First-principles data

amorphous HfO2 with 6.7 OH per nm², inhibitor layer of isopropanol (bound by iPrOH + OH* → C3H7O* + H2O), 1.19 nm² cell by optB88-vdW//r²SCAN+rVV10 (remark: r2SCAN+rVV10 missed its lab check on layers' densities and losses; one patch of a glass that a learned potential made; the full layer is unfavourable at 200 °C and 100 Pa) -> θ_sat, until sites run out or further molecules gain over 0.7 eV less than the first 5.0 molecules per nm²
C in Fd-3m, Mn on C's site, charge -1 by r2SCAN -> Mn off-centering distance d_off 0.00 Å
(2×1)-reconstructed Si(100) surface with each dimer atom capped by one Cl, N atom (bonded to 2 Si of the surface) of reacted NF3 (split into N (on Si) and 3 × F (on Si)), coverage 0.85 per nm² by PBEsol ΔSCF on r²SCAN+rVV10 geometries (remark: other products may be lower) -> nitrogen 1s ionisation energy referred to the adsorbate-free surface's vacuum level after calibration against a single measured line 401.43 eV
a-Si3N4 with 4.3 NH2/nm² and 4.3 NH/nm², reaction Mo(CO)6 → Mo(CO)5* + CO at a full inhibitor layer of 2,2,6,6-tetramethyl-3,5-heptanedione (enol) (bound by Hthd + NH2* → C11H19O2* + NH3; 1.7 per nm²), 1.16 nm² cell, gas at 10 Pa by transition-state theory on optB88-vdW//r²SCAN+rVV10 (remark: not checked against measurements; from a constrained structure, not a true saddle; its edge-sharing tetrahedra may be unusually reactive; one patch of a glass that a learned potential made; the final products' energy is unknown; the slab has a lower form; with estimated vibrations) -> log10(net TOF / s⁻¹) at 150 °C, without competing reactions -61.1, log10(net TOF / s⁻¹) at 250 °C, without competing reactions -49.5, log10(net TOF / s⁻¹) at 350 °C, without competing reactions -41.6
hydrogen-terminated germanium (110) with one Ge-H bond per top-layer atom, etch step (*Ge)(*GeH)2GeH + H2O(g) + H2O(g) → (*Ge)(*GeH)GeH(OH) + *GeH2 + H2O(g) (H2O breaking the Ge-Ge chain bond, with a second H2O as the proton's relay), 1.36 nm² cell by r²SCAN+rVV10 (remark: not checked against measurements) -> co-adsorption energy of the two reactant molecules (negative if bound) -0.54 eV, net energy change from isolated reactants to isolated products 0.95 eV, E(adsorbed products) − E(separated reactants) 0.60 eV, E_des of the gaseous product 0.35 eV
[FeF5(H2O)]²⁻(aq), octahedral, sextet by ωB97M-V/SMD//B3LYP-D4 with no outer waters -> IAO charge on Fe 1.98 e, IAO charge per coordinated F (avg.) -0.81 e, IAO charge on the water ligand 0.05 e, most positive H atomic charge (IAO) 0.422 e, unpaired spin population on the Fe atom 4.37
reaction 3 Rh(acac)(CO)2(g) + 4 SiH3N(CH3)2(g) → Rh3Si4(s) + 4 CH3NCH2(g) + 3 CH3CCH(g) + 3 CH2CO(g) + 6 CO(g) + 13/2 H2(g) + 3 H2O(g), acac: acetylacetonate by CCSD(T) with measured sublimation enthalpies and rev-vdW-DF2's formation energy of the solid -> heat of reaction at 298 K (ΔH) 9.31 eV
interstitial O at the (113) twin boundary in C54 TiSi2, 1.4 solute atoms per nm², with a the shortest axis and c the longest by r2SCAN -> minimum O-Si internuclear distance 1.76 Å, minimum O-Ti internuclear distance 1.98 Å, Bader charge q_B of the O impurity -1.52 e, increase in normal expansion over the pure, solute-free grain boundary 0.11 Å
a-InGaZnO4 at a low density of 5.24 g/cm³, O atom (bonded to 1 In and 2 Ga; 2.76 Å from the defect) at an O vacancy (charge 0; the missing O was bonded to 1 Ga and 2 Zn; nearest metals Zn at 1.4 Å, Zn at 1.6 Å, Ga at 1.6 Å, Zn at 3.5 Å and Ga at 3.6 Å) by LAK on r²SCAN geometries (remark: such values missed their lab check; a learned potential made the glass) -> ¹⁷O C_Q 4.95 MHz
Al3Sc in Pm-3m, Ga on Al's site, rich limits set by the pure elements or spontaneous vacancies, ignoring other compounds by r2SCAN (remark: not checked against measurements) -> heat of solution of bulk gallium at the Al-rich limit -0.06 eV, heat of solution of bulk gallium at the Sc-rich limit -0.72 eV
reaction CpH* → (Cp)* + H* on Al/Ni-terminated NiAl(110) precovered with 6.4 Al(CH3) per nm², 0.94 nm² cell by RPBE//rev-vdW-DF2 (remark: not checked against measurements) -> Δ_rE for separately adsorbed species 1.35 eV
polar orthorhombic (Pca21) ZrO2 with Al on 6.25% of the cation sites and compensating vacancies on 1.56% of the O sites, (111) film at 0% biaxial strain, one quasi-random Zr30Al2O63 cell, uniform polarization reversal with oxygen crossing the cation planes, through Pbcm by PBEsol (remark: not checked against measurements) -> polarisation switching barrier 130.4 meV per formula unit, end-point energy difference of the switching path (final minus initial) at fixed dopant arrangement 13.5 meV per formula unit, P_s along c (ΔP/2) 72.1 μC/cm²
Ruddlesden-Popper Ba3Hf2O7, (001) film at +2% biaxial strain, space group I4/mmm, the ideal Ruddlesden-Popper cell's axes a ≤ b by r²SCAN+rVV10 (remark: this method missed its lab check; functionals give different space groups; r2SCAN+rVV10 missed a lab check of how strain shifts anatase's soft mode) -> a-axis soft-mode frequency 97 cm-1, soft-mode frequency along the b axis 97 cm-1, soft-mode frequency along the c axis 126 cm-1, relative contribution of the soft mode to the lattice dielectric constant along a 0.28, soft-mode fraction of the ionic dielectric constant along b 0.28, c-axis soft-mode contribution normalized to the c-axis ionic dielectric constant 0.25
Ru Σ7 (0001) twist GB (hcp) with Si, substituting on the most compressed Ru site, one solute atom per 1.33 nm² by r2SCAN (remark: this method missed its lab check) -> segregation energy ΔE_seg from a bulk Ru substitutional site (negative if bound) -0.21 eV
pseudomorphic V on Cu(100) by RPBE (remark: the same calculation in r2SCAN+rVV10 missed its lab check on wetting) -> differential formation energy per atom of monolayer 1, unstrained bulk metal reference (wetting if negative) 0.82 eV, layer-resolved formation energy per atom, ML 2, relative to unstrained bulk metal -0.23 eV, layer-resolved formation energy per atom, ML 3, relative to unstrained bulk metal 0.16 eV, Δγ for the first monolayer, bulk-metal reference 1.96 J/m^2, monolayer binding energy per adatom, relative to atoms in vacuum, for the first ML (> 0 if bound) 4.01 eV, energy of the substrate-capped first monolayer relative to the uncapped overlayer, per film atom -0.51 eV
Gd-doped, O-deficient tetragonal ZrO2 (P42/nmc) with Gd on 12.5% of cation sites and compensating vacancies on 3.12% of O sites, clamped to the polar phase's (001) plane at 0% biaxial strain, in its own lowest orientation, one quasi-random Zr28Gd4O62 cell by LDA (remark: not checked against measurements) -> orientationally averaged ε_∞ 5.40
gas-phase reaction CH3NHCHCH2 → CH3NH2 + C2H2 by ωB97M-V//PBE0-D3(BJ) (remark: not checked against measurements) -> reaction enthalpy at 298 K 161.8 kJ/mol
zinc-blende AlP in F-43m, W on Al's site by r²SCAN with HSE06 band edges (remark: spin-orbit coupling matters here, and is left out; less sure for a partly filled d or f shell; a charge may not be stable) -> (+2/+1) CTL above the VBM 0.17 eV, (+2/+1) CTL below the CBM 2.12 eV, (0/-1) CTL above the VBM 2.21 eV, (0/-1) CTL below the CBM 0.07 eV
dehydrated a-SiO2 (strained, exposed Si sites, 1.4 free OH nm⁻²), C atom (bonded to 3 H and C) of intact adsorbed Si(nPr)(OMe)3, coverage 0.69 per nm² by r²SCAN+rVV10 (remark: one small patch, and a learned potential made the glass; the surface is metastable, as it has a lower form) -> length of the C–H bond 1.09 Å, C–C bond length 1.52 Å, height above the topmost non-hydrogen atom of the adsorbate-free surface 2.8 Å
gas-phase ligand exchange Nb((CH3)3CN)(N(CH3)2)3 + BH3 → NbH((CH3)3CN)(N(CH3)2)2 + BH2N(CH3)2 by r²SCAN-D4//ωB97X-D3(BJ) (remark: not checked against measurements) -> enthalpy of reaction at 298 K -79.3 kJ/mol
the aqueous equilibrium [Ga(H2O)6]³⁺ + C2H4O7P2⁴⁻ ⇌ [Ga(C2H5O7P2)(OH)(H2O)2]⁻ + 3 H2O, ligand, in any protonation state: 1-hydroxyethane-1,1-diphosphonate by r²SCAN-D4/SMD//B3LYP-D4 with no outer waters (remark: the same calculation in ωB97M-V/SMD missed its lab check; the method's mean absolute error on like measurements is 8.8 log units) -> log stability constant (log₁₀ K) at 25 °C 52.0
aqueous conversion of [Ru(P2O7)(H2O)4]⁻ (octahedral, doublet, ligand bound by 2 phosphoryl O) to [Ru(H2P2O7)(OH)2(H2O)2]⁻ (octahedral, doublet, ligand bound by 2 phosphoryl O, protonated at phosphoryl O ×2), balanced by liquid water; ligand, in any protonation state: pyrophosphate by r²SCAN-D4/SMD//B3LYP-D4 with no outer waters (remark: not checked against measurements) -> standard Gibbs energy change at 25 °C -3.8 kJ/mol
gas-phase reaction ReBr(CO)5 → Re(CO)5 + Br by a collision-limit estimate on CCSD(T)//PBE0-D3(BJ) (remark: not checked against measurements) -> log10 of the upper limit to the high-pressure-limit rate constant (s⁻¹) at 200 °C -18.2, log10 of the upper limit to the high-pressure-limit rate constant (s⁻¹) at 300 °C -12.1, log10 of the upper limit to the high-pressure-limit rate constant (s⁻¹) at 400 °C -7.8
bare, unpassivated (0001) surface of the α polymorph of Al2O3, Si atom (in C2H6FSi; bonded to F and 2 C, and to O of the surface) of reacted SiMe3F (split into C2H6FSi (on Al and O) and CH3 (on Al)), coverage 0.73 per nm² by PBEsol ΔSCF on r²SCAN+rVV10 geometries (remark: its lab check passed, but had no case like this; other products may be lower) -> silicon 2p3/2 ionisation energy referred to the adsorbate-free surface's vacuum level after calibration against a single measured line 107.54 eV
the aqueous cleavage of the Ge-S bond of GeH2(OH)-SGeH3 (a cluster model of GeS2) by OH⁻, 3 further explicit waters, etchant at 1 mol/L, associative path by r²SCAN-D4/SMD//B3LYP-D4 (remark: this method missed its lab check; no saddle was found, so a constrained structure stands in for it) -> ΔG of TS2 vs. separated reactants (Ge–S cleavage, 25 °C) 43.6 kJ/mol
gas-phase SeHI fragmenting into SeH and atomic iodine by B2GP-PLYP-D3(BJ)//ωB97X-D3(BJ) (remark: not checked against measurements) -> energy required to break the bond at T = 0 K 1.67 eV
pristine TiN(100) against an amorphous SiO2 surface carrying 4.1 OH groups per nm², initial uptake of (2,4-dimethylpentadienyl)(ethylcyclopentadienyl)ruthenium after the inhibitor trimethoxy(propyl)silane (100 Pa; a full layer wherever it stays), precursor at 10 Pa by transition-state theory on optB88-vdW//r²SCAN+rVV10 (no better than guessing on published processes) (remark: r2SCAN+rVV10 missed its lab check on sticking probabilities; first steps on ideal surfaces, not a film's selectivity; one patch of a glass that a learned potential made; the limits are for a further step that takes 1 s or no time; the slab has a lower form; this approach missed its lab check on selectivity; uptake on SiO2 is rough; uptake on TiN(100) may be too high) -> lower-bound log₁₀ uptake-rate ratio, TiN(100)/SiO2, at 150 °C -34.4, lower-bound log₁₀ uptake-rate ratio, TiN(100)/SiO2, at 250 °C 28.9, lower-bound log₁₀ uptake-rate ratio, TiN(100)/SiO2, at 350 °C 22.4, log10 of the TiN(100)/SiO2 uptake rate ratio, upper limit, at 150 °C -30.1, log10 of the TiN(100)/SiO2 uptake rate ratio, upper limit, at 250 °C 30.7, log10 of the TiN(100)/SiO2 uptake rate ratio, upper limit, at 350 °C 25.8
pair of neutral La and Tl atoms in vacuum, lowest electronic state found, head-on collision, by centre-of-mass energy by scalar-relativistic r²SCAN (remark: not checked against measurements) -> r_min at 300 eV 1.047 Å, r_min at 1000 eV 0.788 Å, r_min at 3000 eV 0.580 Å
aqueous-phase scission of the aluminum–oxygen bond in Al(OH)F(H2O)-OAl(OH)2(H2O) (a molecular model for Al2O3) by HF, 3 further explicit waters, etchant at 1 mol/L, a path on which the metal first binds the new group by ωB97M-V/C-PCM//B3LYP-D4 (remark: this method missed its lab check; includes the metal's uptake of water; the metal may hold too few waters; forms with a further bridge, which can be much lower, were left out) -> ΔG_RC relative to isolated reactants (T = 25 °C) -51.3 kJ/mol, Gibbs free energy of the first transition state (Al-F bond formation and H transfer) relative to the separated reactants at 25 °C 6.4 kJ/mol, Gibbs free energy change from the separated reactants to the bond-intact intermediate bearing a new non-water ligand on the metal center at 25 °C -88.6 kJ/mol, ΔG of TS2 vs. separated reactants (Al–O cleavage, 25 °C) -33.6 kJ/mol, Gibbs free energy change from the separated reactants to the product complex at 25 °C -70.1 kJ/mol
pristine (111) facet of bixbyite-phase In2O3, etch step HCl(g) → Cl (on 2 In) + H (on 1 O) (HCl splitting its H-Cl bond, starting over In and O), 1.78 nm² cell by r²SCAN+rVV10 -> highest occupied level of the slab relative to the vacuum level before reaction -6.52 eV, LUMO level of the slab before the etch step (E_vac = 0) -5.13 eV, change in outward dipole moment per cell from the initial surface to the adsorbed products 0.03 e Å
Pt(111) with 8.4×10¹⁴ cm⁻² F adsorbed on the terrace, etch step *PtF5 + *F → PtF6(g) (the Pt is an adatom, and takes F from the terrace), 1.07 nm² cell by r²SCAN+rVV10 (remark: its electronic state is in doubt; the initial surface has a lower form; the open-shell product is less sure) -> ZPE correction to ΔE_r to the separated products -0.01 eV
cubic InP in F-43m, cubic, Al_In at the ISF on the (111) plane, charge 0 by r²SCAN (VASP) -> Bader charge of Al at the site nearest the fault plane 2.1 e, minimum Al–P separation for the site nearest the fault plane 2.406 Å, Al off-site displacement (site nearest the fault plane) 0.00 Å, QTAIM charge of Al at a site remote from the fault 2.1 e, minimum Al–P distance far from the fault plane 2.404 Å, off-site shift Δr(Al) at a site remote from the fault 0.00 Å